Calculated properties

[HSE06] MgZnCd2S3Se [Cm] (remark: doubtful: it includes the strain energy of another functional's geometry): ΔE_mix vs. Cm MgCd₃S₃Se and Cm MgZn₃S₃Se = -0.326 meV atom⁻¹
[HSE06] ordered Mg₀.₂₅Zn₀.₅Cd₀.₂₅S₀.₇₅Se₀.₂₅ [Cm, no. 8] (remark: doubtful: it includes the strain energy of another functional's geometry): ΔE_mix vs. Cm MgCd₃S₃Se and Cm MgZn₃S₃Se = 11.85 meV atom⁻¹